Simulation summary

F/a-HfO2 at 6.7 F atoms nm⁻², surface Hf atom (bonded to 5 O and F, and to F of the adsorbate; 3.2 Å below the adsorbate-free surface's top heavy atom) beside reacted F2 (split into 2 × F (on Hf)), at a coverage of 0.84/nm² | PBEsol ΔSCF on r2SCAN+rVV10 geometries (remark: its lab check passed, but had no case like this; one small patch, and a learned potential made the glass; the surface is metastable, as it has a lower form; its calibration, in a metal, may not carry over; other products may be lower; less sure for a transition metal in a compound) | Hf 4f7/2 binding energy (referenced to the vacuum level of the adsorbate-free surface, calibrated to one measured line): 21.87 eV